Task: estimate the DFT (r2SCAN) result for La3Pd4In7 (C2/m).
Answer: N(E_F) 0.52 per eV per atom

Q: What does DFT (r2SCAN) give for La3Ir2Si4 (C2/m)?
A: The N(E_F) is 0.63 per eV per atom.